Compound  Case  Theory  Remark  Solute-to-nearest-Ti distance for the F solute [Å]  Solute-to-nearest-Rh distance for the F solute [Å]  Bader charge of the F solute [e]  Voronoi volume of the F solute [Å^3]
F at the coincidence boundary between Rh (111) and TiN (001)  most stable site, one solute atom per 1.00 nm², matched at 16:11 surface cells, rotated by 4.3°, TiN strained by 2.4% and -0.8%  r²SCAN  an idealized interface, with no sites tried inside the TiN  1.93  2.47  -0.76  14.2